Computed values

We ran r2SCAN on ScTiWReC4 (P3m1) and found that its cell volume per atom is 10.4 A^3/atom. We ran r2SCAN+rVV10 on Na₃AgO₂ (Ibam, orthorhombic) and found that its net spin moment is 0.00 μ_B/atom. When CaZn (Pnma) is calculated with r2SCAN+rVV10, the enthalpy of formation is -0.24 eV/atom. When Ti3NbO8 (P2/m) is calculated with r2SCAN, the crystal density is 4.69 g cm⁻³, the E_hull (compound itself excluded from the hull) is 15 meV atom⁻¹, the E_coh per atom is 6.78 eV/atom and the DOS at E_F is 0.39 per eV per atom. We ran r2SCAN+U on V₂TcO₅ (C2/c, monoclinic) and found that its crystal density is 5.41 g cm⁻³ and its E_hull (compound itself excluded from the hull) is 3 meV atom⁻¹. When Eu2SiO4 (Cmc21) is calculated with the learned potential PET-OMATPES, at its own relaxed structure and not DFT's, the volume V from ML-potential-only geometry optimization is 14.53 A^3/atom, the E_form (relaxed and evaluated with an ML potential) is -3.135 eV/atom and the energy relative to competing phases after MLIP-only relaxation is 35 meV atom⁻¹. We ran r2SCAN+rVV10 on LuAgTe2 (P-3m1) and found that its enthalpy of formation is -0.99 eV/atom. We ran r2SCAN+U on Rb₃NiF₆ (I4/m, tetragonal) and found that its net spin moment is 0.30 μ_B/atom.